We ran DFT (r2SCAN) on Rb₅Hg₂F₁₂ in #12 and found that its Bader partial charge averaged over Rb sites is 0.92 e, its Bader partial charge averaged over Hg sites is 1.42 e and its Bader partial charge averaged over F sites is -0.62 e.
We ran r²SCAN+rVV10 on NaEu₄S₅ in #87 and found that its average Bader volume per Na atom is 9.3 Å³, its average Bader volume per Eu atom is 19.1 Å³ and its average Bader volume per S atom is 31.9 Å³.